BN [F-43m], Mn_B, most stable configuration of each charge state by r2SCAN meta-GGA (remark: the spin is unsure; not checked against measurements) -> relaxation volume in charge state +1 with the Fermi level at the valence band maximum 8.5 Å³, relaxation volume of the defect with charge +1, electron chemical potential at the CBM 9.0 Å³, minimum dE_f/dε over defect orientations for biaxial tensile strain in the (001) plane, q = +1, E_F at the VBM -342 meV/%, largest (most positive) strain derivative of the formation energy among defect orientations, (001) biaxial tension, charge state +1, Fermi level at the valence band maximum -294 meV/%, minimum ∂E_form/∂ε over orientations, uniaxial tension along [110] with lateral relaxation, charge state +1, Fermi level at E_v -172 meV/%, max ∂E_form/∂ε for [110] uniaxial stress, tension positive, maximum taken over orientations, charge state q = +1, ε_F = VBM -148 meV/%
Si [Fd-3m], Si vacancy at the Frank partial of interstitial type, Burgers vector 1/3⟨111⟩, line along ⟨110⟩, fault plane (111), core structure: 5/7 ring, with every atom fourfold, one defect per 15.4 Å of line by r2SCAN meta-GGA -> defect-induced volume change upon relaxation in the bulk, charge 0 -21.2 Å³
β-Si₃N₄, C_N-Hᵢ, most stable configuration of each charge state by r2SCAN meta-GGA (remark: not checked against measurements) -> relaxation volume ΔV_rel of the 0 charge state 4.3 Å³, dE_f/dε for biaxial strain in the (001) plane, tension positive, q = 0 -97 meV/%, dE_f/dε for uniaxial stress ∥ [100] (ε > 0 in tension, q = 0, min. over orientations) -70 meV/%, strain derivative of the defect formation energy for uniaxial stress along [100] (tensile strain positive), charge state 0, maximum over defect orientations 23 meV/%
rutile GeO₂, Y_Ge, most stable configuration of each charge state by HSE06 hybrid DFT (remark: not checked against measurements) -> relaxation volume in charge state +1 with the Fermi level at the valence band maximum 17.6 Å³, relaxation volume of the defect with charge +1, electron chemical potential at the CBM 26.0 Å³
4H-SiC [P6₃mc], Nᵢ-Oᵢ, most stable configuration of each charge state by r2SCAN meta-GGA (remark: not checked against measurements) -> relaxation volume in charge state +1 with the Fermi level at the valence band maximum 17.9 Å³, relaxation volume of the defect with charge +1, electron chemical potential at the CBM 18.3 Å³, dE_f/dε_∥ ((001) biaxial strain, tension positive, charge state +1, E_F = E_VBM) -278 meV/%, minimum ∂E_form/∂ε over orientations, uniaxial tension along [100] with lateral relaxation, charge state +1, Fermi level at E_v -157 meV/%, max ∂E_form/∂ε for [100] uniaxial stress, tension positive, maximum taken over orientations, charge state q = +1, ε_F = VBM -23 meV/%
cubic diamond (C), Os_C, most stable configuration of each charge state by HSE06 hybrid DFT -> relaxation volume ΔV_rel of the 0 charge state 13.6 Å³, dE_f/dε for biaxial strain in the (001) plane, tension positive, q = 0 -703 meV/%, formation energy change per unit tensile strain under [110] uniaxial stress, defect charge 0 -348 meV/%
c-In₂O₃, F_O-v_O, in the lowest-energy configuration along its migration path by HSE06 hybrid DFT (remark: the pair may not be bound; a rival form or path lies close; not checked against measurements) -> relaxation volume in charge state +3 with the Fermi level at the valence band maximum 6.9 Å³, relaxation volume of the defect with charge +3, electron chemical potential at the CBM 24.7 Å³
HfO2 [Pca21], W on Hf's site next to a vacancy of Hf, in the lowest form on its migration path by GGA-PBEsol (remark: a rival form or path lies close; not checked against measurements) -> relaxation volume in charge state -2 with the Fermi level at the valence band maximum 4.3 Å³, relaxation volume of the defect with charge -2, electron chemical potential at the CBM 0.7 Å³
Mo₅Si₃ [I4/mcm], off-center C on the Mo site, Mo at the 16k position by r2SCAN meta-GGA -> defect relaxation volume (192-site supercell) -0.9 Å³, d_min(defect–Mo) 2.05 angstrom, distance of the C defect atom from the centre of its site 1.20 angstrom, Bader net charge of the carbon atom forming the defect -1.35 e
alpha-quartz SiO2 [P3221], Fe on Si's site, in its lowest form at each charge by r2SCAN meta-GGA (remark: not checked against measurements) -> relaxation volume ΔV_rel of the 0 charge state 7.5 Å³
Si2N2O [Cmc21], N on O's site, in its lowest form at each charge by DD-r2SCAN (remark: not checked against measurements) -> relaxation volume ΔV_rel of the 0 charge state 3.0 Å³
wurtzite GaN [P6₃mc], Hᵢ-Hᵢ, most stable configuration of each charge state by HSE06 hybrid DFT (remark: not checked against measurements) -> relaxation volume ΔV_rel of the 0 charge state 4.9 Å³, dE_f/dε for biaxial strain in the (001) plane, tension positive, q = 0 -107 meV/%, formation energy change per unit tensile strain under [100] uniaxial stress, defect charge 0 -36 meV/%
body-centered cubic Ta, v_Ta, in the lowest-energy configuration along its migration path by GGA-PBEsol (remark: this method missed its lab check) -> defect relaxation volume -7.8 Å³
hafnon (HfSiO₄), v_Hf, most stable configuration of each charge state by HSE06 hybrid DFT (remark: a doubtful state; an unsure charge correction; not checked against measurements) -> relaxation volume in charge state -4 with the Fermi level at the valence band maximum 14.1 Å³, relaxation volume of the defect with charge -4, electron chemical potential at the CBM -1.7 Å³
RuAl [Pm-3m], Al on Ru's site by r2SCAN meta-GGA -> defect relaxation volume (216-site supercell) 3.0 Å³, d_min(defect–Al) 2.72 angstrom, Bader net charge of the aluminum atom forming the defect 0.77 e
α-Al₂O₃ [R-3c], Si_Al-Hᵢ, most stable configuration of each charge state by HSE06 hybrid DFT (remark: not checked against measurements) -> relaxation volume in charge state -1 with the Fermi level at the valence band maximum 10.0 Å³, relaxation volume of the defect with charge -1, electron chemical potential at the CBM 1.8 Å³